Calculated properties

1. HfZn<sub>2</sub>Al<sub>5</sub> (C2/m, #12): r2SCAN meta-GGA plasma frequency ω<sub>p</sub> 4.97 eV, r.m.s. Fermi speed 7.08 ×10⁵ m/s, ρ<sub>0</sub> × λ 15.3 ×10⁻¹⁶ Ω m², minimum plasma frequency 4.62 eV, ω<sub>p</sub>,max 5.23 eV, ρλ along the most favorable axis 14.4 ×10⁻¹⁶ Ω m²